DFT results

- Bi4Te (Cm), no spin: r2SCAN+rVV10 E_f -0.06 eV/atom
- ZnGa₁₀Al₂As₂Se₁₃ (Cm): DD-r2SCANH with spin-orbit coupling calculated bandgap energy 1.72 eV
- NH₄In₈(PH₄)I₁₀ (Pm): DD-RSH-CAM with spin-orbit coupling calculated energy by which the lowest direct gap exceeds the band gap with the DD-RSH-CAM functional 0.01 eV
- BaZnP2Se6 (P312): HSE06 E_f -0.70 eV/atom